Simulation summary

| Compound | Symmetry | System | Method | Remark | Hole effective mass (harmonic mean over directions) [m_e] |
|---|---|---|---|---|---|
| BrCl2Li2Rb | Immm | -1.6% uniaxial strain along [010] | N12-SX | doubtful | 1.522 |